Computed values

| formula | symmetry | case | method | remark | formation energy [eV/atom] | expt. |
|---|---|---|---|---|---|---|
| tarbuttite (HO₅PZn₂) | - | - | MACE-MPA-0 (machine-learned potential) | - | -1.90 | - |
| ordered InAs₀.₅Sb₀.₅ | No. 31 | - | PBE+D4 | doubtful: it includes the strain energy of another functional's geometry | -0.10 | - |
| YScGeSiO7 | P1 | - | DFT-PBE | - | -2.89 | - |
| LaNbO₈TaY | No. 5 | - | DFT-PBEsol | - | -3.30 | - |
| CrMo₃N₄ | No. 187 | - | DFT-r2SCAN | - | -0.46 | - |
| AuBi₄CuSn₄ | No. 5 | - | DFT-PBEsol | doubtful: it includes the strain energy of another functional's geometry | 0.00 | - |
| CdPb₃S₂Se₂ | No. 139 | - | DFT-r2SCAN | - | -0.64 | - |
| CoIn₉KNi | No. 187 | - | DFT-PBEsol | - | -0.12 | - |
| C₂N₅Ti₇ | No. 12 | - | RPBE | - | -1.55 | - |
| F₄FeLi | No. 65 | - | DFT-PBEsol | not the ground state; doubtful: it includes the strain energy of another functional's geometry | -2.37 | - |
| ordered W₀.₅Mo₀.₅S₂ | No. 59 | - | PET-MAD-S 1.6 (machine-learned potential) | doubtful: it includes the strain energy of another functional's geometry | -0.96 | - |
| Be₂CaGe₂ | No. 129 | - | PW91 | doubtful: it includes the strain energy of another functional's geometry | -0.28 | - |
| NbSSe | No. 160 | - | DFT-PBE | doubtful: it includes the strain energy of another functional's geometry | -0.93 | - |
| ordered GaTe₀.₅Se₀.₅ | No. 160 | two-dimensional (2D) nanosheet, number of layers: 1 | PBEsol+D3(BJ) | doubtful: it includes the strain energy of another functional's geometry | -0.25 | - |
| AlAs₃Ga₂InN | No. 8 | - | DFT-PBEsol | - | -0.25 | - |
| ordered WGe₀.₅Si₁.₅ | No. 74 | - | MACE-MPA-0 (machine-learned potential) | - | -0.25 | - |
| ordered HfTe₀.₂₅Se₁.₅S₀.₂₅ | No. 156 | - | PBE+D3(BJ) | - | -1.31 | - |
| Zn3Si2GeN6 | P31m | - | DFT (LDA) | doubtful: it includes the strain energy of another functional's geometry | -0.66 | - |
| N₃NbTa₅ | No. 8 | - | DFT-PBE | - | -0.93 | - |
| Bi₂Ge₂SSeTe₃ | No. 8 | - | DFT (LDA) | doubtful: it includes the strain energy of another functional's geometry | -0.15 | - |
| Al₃CoCuNi | No. 38 | - | vdW-DF-cx | doubtful: it includes the strain energy of another functional's geometry | -0.47 | - |
| In2Ga2PAs3 | R3m | - | DFT (LDA) | - | -0.23 | - |
| ordered FeTe₁.₅Se₀.₅ | No. 6 | - | PET-OMat-S (machine-learned potential) | - | -0.20 | - |
| GeSb₂Se₂Te₂ | No. 160 | - | MACE-MPA-0 (machine-learned potential) | doubtful: it includes the strain energy of another functional's geometry | -0.19 | - |
| HfTaSe4 | P2/m | - | PET-OMat-S (machine-learned potential) | doubtful: it includes the strain energy of another functional's geometry | -1.02 | - |
| ordered InSe₀.₅S₀.₅ | No. 31 | - | PET-OMat-S+D3(BJ) (machine-learned potential) | doubtful: it relaxed to a cell whose proportions differ from the given one's by over 8% | -0.55 | - |
| Hf₂In₂O₇ | No. 12 | - | SevenNet-l3i5 (machine-learned potential) | - | -2.53 | - |
| Zr3Ga2 | P4/mbm | - | DFT-PBE | - | -0.54 | - |
| ordered AlSe₀.₅S₀.₅ | No. 160 | - | PBE+D3(BJ) | - | -0.78 | - |
| Mo₃S₄Se₂ | No. 8 | two-dimensional (2D) nanosheet, number of layers: 1 | PBE+D3(BJ) | - | -0.80 | - |
| ordered TiNiGe₀.₂₅Si₀.₇₅ | No. 6 | - | DFT-PBEsol | - | -0.87 | - |
| orthorhombic CaCl₂ | No. 58 | - | MS2 | doubtful: it includes the strain energy of another functional's geometry | -2.58 | formation enthalpy -795 kJ/mol (hydrophilite, 298 K) |